| Crystal | Space group | Case | Functional | Remark | Result |
|---|---|---|---|---|---|
| NbS | P3m1 | In substituting for Nb, 1 in 18 | GFN1-xTB (tight binding) | doubtful: it relaxed to a cell whose proportions differ from the given one's by over 8% | electronic DOS in a window of about ±0.4 eV centered on the Fermi energy 1.332 states/eV per atom |
| intermetallic Zr10AlSn5 | C2/m, #12 | close pair | DFT (PBEsol) | - | electronic DOS in a window of about ±0.4 eV centered on the Fermi energy 0.627 states/eV per atom; E_int of the pair (< 0 for attraction) -0.001 eV |
| lanthanum cobalt germanide (LaCoGe3) | I4mm, #107 | Sn replacing Ge (Sn_Ge) (5-fold site), 1 in 15 | SG4 | - | electronic DOS in a window of about ±0.4 eV centered on the Fermi energy 0.406 states/eV per atom |
| intermetallic Ni9InSn2 | P4/mmm, #123 | neutral Sn vacancy (V_Sn), 48-atom cell | DFT (PBEsol) | - | electronic DOS in a window of about ±0.4 eV centered on the Fermi energy 1.115 states/eV per atom; degree of spin polarisation around EF -21.26 %; cell spin magnetic moment 6.183 μB; largest single-site spin moment (m_max) 0.336 μB |
| titanium tantalum vanadium carbide (Ti4TaV3C4) | R3m, #160 | neutral vanadium vacancy (Vac_V), 24-atom cell | DFT (PBEsol) | - | electronic DOS in a window of about ±0.4 eV centered on the Fermi energy 0.694 states/eV per atom |
| Hf4ZrS9Te | P3m1, #156 | - | HSE12 | - | electronic DOS in a window of about ±0.4 eV centered on the Fermi energy 0.137 states/eV per atom |
| Zr3Ti3CoSe2 | P-62m | Cl substituting for Se, 8.33% Cl | HSE06 hybrid DFT | - | electronic DOS in a window of about ±0.4 eV centered on the Fermi energy 0.485 states/eV per atom |
| intermetallic Y2RhGa6 | P-3, #147 | neutral Rh on the Y site (Rh_Y), 27-atom cell | r²SCAN+SOC | - | electronic DOS in a window of about ±0.4 eV centered on the Fermi energy 0.436 states/eV per atom |